Simulation summary

[GGA-PBEsol] Ge3S2Te3Se, sheet: calculated band-gap energy = 0.00 eV
[HSE06@PBE] zinc oxide (No. 136), +2% uniaxial strain along [001]: calculated band-gap energy = 2.52 eV; vs observed: unstrained ZnO (P63mc): band gap 3.2 eV (bulk)
[HSE06@PBE] ordered ZnSn0.5Ge0.5O3 (No. 146), -1.5% biaxial strain in the (0001) plane: calculated band-gap energy = 3.03 eV
[r²SCAN] GeBiSbSe4 (I-4m2), at 3 GPa: calculated band-gap energy = 0.00 eV